Crystal  Space group  System  Method  Remark  Result
aluminum nitride (AlN)  P6_3mc  (0001) I1 intrinsic stacking fault, under 2% tensile biaxial strain in the plane, repeated every 52 Å  r²SCAN  not checked against measurements  theoretical narrowing of the energy gap E_g 0.085 eV; valence band edge shift with respect to the perfect crystal 0.024 eV; conduction band offset relative to the perfect crystal (positive upward) -0.061 eV
O vacancy next to 2 substitutional N on 2 neighboring O sites, near the interface of amorphous Al2O3 on amorphous InGaZnO4  -  0.4 Å into the amorphous Al2O3 from interface 2  HISS  one site in one model; a nearby site is lower; a lower state of another sort isn't counted; includes a wider rearrangement of the stack; an unsure charge correction; the same calculation in HSE06 missed its lab check  E(+4/+3) − E_V, with E_V of amorphous InGaZnO4 2.30 eV
cleavage of SiICH2CHCH2* into CH2CHCH2* and SiI* on δ-Ni2Si(100) terminated by Ni (axis convention b < a < c)  -  -  harmonic transition-state theory on r²SCAN+rVV10//rev-vdW-DF2  the same calculation in rev-vdW-DF2 missed its lab check on barriers; a bond is so stretched that an adsorbate may be little more than its pieces; the saddle has no imaginary mode on a rigid slab; an earlier saddle may be higher  log10 of the site-normalized backward rate constant in s⁻¹ at unit coverages, 300 °C 5.7
clean Ru(0001) surface  -  reaction [C6H6N]* + Ru(PhEt)(Et-chd) → [C6H6N]Ru(PhEt)* + Et-chd (Ru(PhEt)(Et-chd) = (1-ethyl-1,4-cyclohexadiene)(ethylbenzene)ruthenium) at a full inhibitor layer of aniline (bound by aniline → C6H6N* + ½ H2; 1.9 per nm²), 1.57 nm² cell  r²SCAN+rVV10  not checked against measurements; a spectator ligand has slipped on or left its metal  reaction energy from the separated reactants to the separated products -0.55 eV
amorphous InGaZnO4 cooled from the melt at 3 K/ps  -  Ga atom (bonded to 4 O; 3.66 Å from the defect) at an O vacancy holding one H (charge -1; as H on metal; the missing O was bonded to 2 Ga and 1 Zn; nearest metals Ga at 1.6 Å, Zn at 1.7 Å, Ga at 2.1 Å, Ga at 3.1 Å and Zn at 3.5 Å)  HSE06 on r²SCAN geometries  such values missed their lab check; a learned potential made the glass; it may ionize in a larger cell; metals trap two of the electrons, and in HSE06 such forms are almost never as stable as charge +1  ⁷¹Ga QCC (C_Q) -20.5 MHz
hydroxylated m-HfO2(-111) (2.3 terminal OH/nm², 2.3 bridging OH/nm²)  -  reaction Hf(NMe2)4 → Hf(NMe2)3* + NMe2* (with further changes of bonds; Hf(NMe2)4 = tetrakis(dimethylamido)hafnium), 1.31 nm² cell, gas at 10 Pa  transition-state theory on r²SCAN+rVV10  this method missed its lab check on sticking probabilities; with estimated vibrations  log10 A (s⁻¹), reaction from the adsorbed state, 250 °C 12.7; log10 of the rate constant from the adsorbed state in s⁻¹ at 250 °C 4.8
gaseous PF3  -  -  PBE0-D3(BJ)  -  d(P-F), centre to ligand 1.573 angstrom; IAO partial charge of the central P atom 1.51 e; Bader charge of the central P atom 2.43 e
the aqueous cleavage of the Si-C bond of SiF-CH2 at a corner of the cage Si4(CH2)6, whose other corners bear H (a cluster model of SiC) by water  -  3 further explicit waters, in pure water, associative path  ωB97M-V/C-PCM//B3LYP-D4  this method missed its lab check; in ωB97M-V/SMD it lies below a neighboring minimum, so is no barrier from that side  Gibbs free energy of TS2 (2 H transfers) relative to the separated reactants at 25 °C 156.7 kJ mol⁻¹
the bcc Mo(110) / B20 CoSi(001) junction  -  listed from the bottom up, matched at 8:3 surface cells, strained by up to 2.2%, each crystal's close-packed rows turned from the last one's by 10°  LDA + Landauer transport  the same calculation in r2SCAN missed its lab check on sharp joins of pure metals; an idealized interface; sensitive to the cell, as the crystal has few channels; its magnetic state is unsure  specific resistance of the spin-up channel 39.4 fΩ m²; spin-down RA product 39.4 fΩ m²
one Rh atom on suspended single-layer 1H-MoSe2 containing one Mo vacancy  -  -  HSE06+rVV10 on r²SCAN+rVV10 geometries  not checked against measurements; leaving the opening costs more  energy barrier for passing through the monolayer from its lowest-energy site 4.62 eV
ZnO (wurtzite), Mg content 33.3% of cation sites  -  (0001) film at +1% biaxial strain, one quasi-random Zn32Mg16O48 cell, uniform polarization reversal through the layered hexagonal structure  HSE06 on r²SCAN+rVV10 geometries  -  theoretical band gap E_g (at the transition state) 3.74 eV
O vacancy next to 2 substitutional N on 2 neighboring O sites, near the interface of amorphous SiO2 on amorphous InGaZnO4  -  1.2 Å into the amorphous InGaZnO4 from interface 2  HSE06  one site in one model; includes a wider rearrangement of the stack; a lower structure may be missing; not checked against measurements  passivation reaction energy (exothermic negative), chemical potentials from N2 and O2 molecules, Fermi level at midgap of amorphous InGaZnO4 7.63 eV
perovskite LaGaO3  -  stress-free, space group Pnma, pseudocubic axes a ≤ b ≤ c  PBEsol  the same calculation in r2SCAN+rVV10 missed its lab check  ω_soft (E ∥ a) 157 cm⁻¹; frequency of the soft mode polarized along b 154 cm⁻¹; soft-mode frequency ω_s in the c direction 154 cm⁻¹; soft-mode fraction of the ionic dielectric constant along a 0.15; b-axis soft-mode contribution normalized to the b-axis ionic dielectric constant 0.23; fractional soft-mode contribution to ε_ion along c 0.23
Mo  Im-3m  slip by [001] on (100)  LDA on r²SCAN geometries  not checked against measurements  γ_usf with in-plane atomic positions held fixed and relaxation along the plane normal 2956 mJ/m²
Al(CH3)/IrAl(110) with mixed Al/Ir termination  -  -  rev-vdW-DF2  this method missed its lab check  formation energy referenced to solid Al and gas-phase CH4 and H2 -1.29 eV
alpha-alumina  -  Ga(Al)–V(O) center, charge +2, atom: Al with 5 O at 1.78 to 1.93 Å, 2.2 Å from the defect  r²SCAN  -  ground-state Bader charge of Al 2.49 e; Al Bader charge variation ΔQ with respect to the perfect lattice -0.03 e
isolated Zr atom on defective free-standing ML 1T-PtSe2 (one V_Se, upper Se sublayer)  -  -  RPBE on r²SCAN+rVV10 geometries  the same calculation in r2SCAN+rVV10 missed its lab check; may not be converged  transition-state energy for penetration relative to the free atom -3.60 eV; ΔE_TS for passing through the sheet (ref. adatom on pristine sheet) -0.31 eV
gaseous MgEt(OH)⁺  -  doublet, cation of: ethyl(hydroxo)magnesium  ωB97X-D3(BJ)  -  zero-point energy correction 2.018 eV
reaction CuH(g) → Cu(g) + H(g)  -  -  r²SCAN-D4//ωB97X-D3(BJ)  not checked against measurements  bond dissociation energy at 0 K 2.80 eV
first transition state in the aqueous cleavage of the Si-Ge bond of Si(OSiH3)(GeH3)2-GeH3 (a cluster model of SiGe under its native oxide) by F⁻  -  3 further explicit waters, etchant at 1 mol/L, associative path; at this point: Si-F forms  B3LYP-D4/C-PCM  -  Si–Ge distance to the leaving group 2.386 angstrom; imaginary frequency magnitude 89 cm⁻¹; forming Si–F bond distance 2.363 angstrom; attack angle relative to the bond to the leaving group 75 deg
gas-phase reaction Al(NiPr2)3 → Al(NiPr2)2 + NiPr2  -  -  a collision-limit estimate on PBE0-D3(BJ)  not checked against measurements  log10 of an upper bound on the high-pressure rate constant in s⁻¹ at 200 °C -15.8; log10 of an upper bound on the high-pressure rate constant in s⁻¹ at 300 °C -9.3; log10 of an upper bound on the high-pressure rate constant in s⁻¹ at 400 °C -4.7
gaseous TiF2Cl2  -  name: dichlorodifluorotitanium  binary-encounter-Bethe (BEB) theory on Hartree-Fock orbitals with an ωB97M-V threshold  not checked against measurements; Hartree-Fock's electronic state may differ from DFT's  k_iz (Maxwellian, T_e = 2 eV) 7.3e-17 m³/s; k_iz (Maxwellian, T_e = 3 eV) 9.3e-16 m³/s; k_iz (Maxwellian, T_e = 5 eV) 8.4e-15 m³/s; k_iz (Maxwellian, T_e = 10 eV) 5.5e-14 m³/s
bare W(110)  -  reaction HfI4 → HfI3* + I* at a full inhibitor layer of butylphosphonic acid (bound by BuPO3H2 → PC4H10O3* + ½ H2; 5.4 per nm²), less one molecule per cell,, 1.48 nm² cell  optB88-vdW//r²SCAN+rVV10  not checked against measurements; the inhibitors move aside, over an unknown barrier; the reference layer relaxed to a lower form; the top may be a constrained point on the way into the layer  saddle-point energy relative to the isolated reactants 0.86 eV; change in transition-state energy on inhibition, inhibited minus uninhibited, most favourable site on each surface 5.33 eV
perovskite (SrTiO3)_4 containing 1 Sr-site La and 1 Ti-site Al  -  lowest arrangement found, (001) film clamped to the lattice of LaNiO3, space group P2, pseudocubic axes a ≤ b, single domain at 0 K and fixed strain  r²SCAN+rVV10 with PBEsol's Born charges and ε∞  this method missed its lab check; for one orientation of the dopants; omits the quantum motion that keeps real SrTiO3 non-polar  cross-plane relative permittivity ε_r from the D–E chord between ±1 MV/cm 72.1; change in out-of-plane polarization from 0 to 1 MV/cm, for the stiffer sign of the field 6.25 μC/cm2; out-of-plane energy storage density at 1 MV/cm (stiffer polarity) 3.00 J/cm³